{"compound": "polar orthorhombic (Pca21) HfO2 with Sr on 6.25% of the cation sites and Nb on 12.5% of the cation sites", "system": "stress-free, one quasi-random Hf26Nb4Sr2O64 cell", "method": "r2SCAN+rVV10", "average effective coordination number of Nb": 6.2, "average bond length l_av of Nb [angstrom]": 2.036, "average effective coordination number of Hf": 6.6, "average bond length l_av of Hf [angstrom]": 2.128, "average effective coordination number of Sr": 6.9, "average bond length l_av of Sr [angstrom]": 2.387}